DFT results

crystal & symmetry & case & method & result \\
\hline
Ba2SrTi3O9 & Cmmm & uniaxial [001] strain of -0.75% & rigid-ion Morse (force field) & strain-induced change in total energy 0.320 meV/atom; uniaxial tensile stress (negative in compression) -1.097 GPa \\
NaCl-type MgTe & - & under biaxial strain of +1.5% in the (001) plane, other dimensions fixed & DFT (PBEsol) & strain-induced change in total energy 4.207 meV/atom; average in-plane stress (tensile positive) 1.702 GPa \\
PdNiGe2 & Pmn21 & biaxial ε∥ = +2.4%, (001) plane & SevenNet-0 (machine-learned potential) & strain-induced change in total energy 4.704 meV/atom; average in-plane stress (tensile positive) 2.118 GPa \\
Y2Sc2InN5 & I4/mmm & biaxial ε∥ = +1%, (001) plane & SevenNet-l3i5 (machine-learned potential) & strain-induced change in total energy 2.626 meV/atom; average in-plane stress (tensile positive) 3.101 GPa \\
ordered ZnGa0.5Al1.5O4 & Cm & uniaxial [010] strain of +1% & DFT (PBEsol) & strain-induced change in total energy 0.463 meV/atom; uniaxial tensile stress (negative in compression) 1.626 GPa \\
MgZnAsCl & - & freestanding sheet, in-plane εxx = εyy = -0.5% & DFT (PBE) & strain-induced change in total energy 0.779 meV/atom; mean in-plane stress (σxx + σyy)/2 (negative in compression) -0.464 N/m \\
ordered Ge0.25Si0.75C & Cm & shear strain of +4.5% between the [001] and [010] directions & AM05 & strain-induced change in total energy 12.49 meV/atom; shear stress σs 8.252 GPa \\
ordered Mg1.5Zn0.5SiO4 & R-3m & biaxial ε∥ = +1.6%, (0001) plane & DFT (PBE) & strain-induced change in total energy 5.330 meV/atom; average in-plane stress (tensile positive) 5.642 GPa \\